Calculated properties

Calculations on orthorhombic SiCl2F3At (space group Cmce, #64) (at 0.5 GPa) with HSE12s+SOC yield a theoretical minimum direct energy gap of 3.409 eV and a hole effective mass m_h* harmonically averaged over directions of 1.362 m_0. Calculations on tetragonal Ru6FeSb (space group P4/mmm, #123) with DFT-r2SCAN (remark: doubtful: it includes the strain energy of another functional's geometry) yield a ΔE_f of 0.28 eV atom⁻¹. Calculations on monoclinic AgPd2Ba2 (space group C2/c, #15) (on the lattice of Sr2Pd2Ag) with DFT-HSE06 yield a theoretical energy band gap of 0.00 eV. With DFT (LDA), we obtain for beta-brass (ZnCu) (space group Pm-3m, #221) (+1.5% biaxial strain in the (111) plane) a DOS near E_F (about ±0.2 eV) of 0.234 states/eV per atom, a Fermi-surface average of v_F of 13.24 10⁵ m/s, a strain energy per atom of 5.759 meV per atom and an average in-plane stress (tensile positive) of 5.301 GPa. With DFT-PBEsol, we obtain for Sc2CoPb (space group P4/mmm) (remark: doubtful) a magnetic moment per atom of 0.12 μ_B/atom. Calculations on tetragonal Al3Ni2Mn (space group P4/mmm, #123) with DFT-PBEsol (remark: not the ground state) yield an orbital magnetic moment of the most magnetic element of 0.023 Bohr magnetons, a ν_H of 0.280, an isotropic aggregate V_P of 6.835 km/s, a transverse elastic wave velocity in the polycrystal of 3.779 km/s and an elastic Debye temperature θ_D of 547.2 K. With PET-OMat-S (machine-learned potential), we obtain for rhombohedral Cu6Pt (space group R-3, #148) a bulk modulus of 157 GPa. With DD-r2SCANH, we obtain for orthorhombic AlKO2 (+1.6% biaxial strain in the (001) plane) a theoretical energy band gap of 8.05 eV. With DFT-r2SCAN, we obtain for ZrTa2Fe3 (space group P4/mmm) (spins alternating (100) planes) a DOS near E_F (about ±0.4 eV) of 0.728 states/eV per atom, a largest atomic spin magnetic moment of 1.547 Bohr magnetons and an energy difference E − E(FM start) of -1.23 meV per Fe atom. Calculations on monoclinic PtSn3S6Se2 (space group C2/m, #12) with r2SCAN+rVV10 yield a unit-cell edge length a of 24.12 Å, a b-axis lattice constant of 3.677 Å, a unit cell dimension c of 6.353 Å, a mass density of 5.507 g/cm3, a ⟨d_NN⟩ of 2.519 Å and a β angle of the conventional unit cell of 105.2 degrees. With DFT-r2SCAN, we obtain for Pd5Ni (space group C2/m) (on the lattice of Pd5Au) a magnetic moment per atom of 0.48 μ_B/atom. Calculations on trigonal Mn2Mo3V4 (space group P-3m1, #164) (at 8 GPa) with DFT-r2SCAN yield a cell volume per atom of 13.0 Å³ per atom.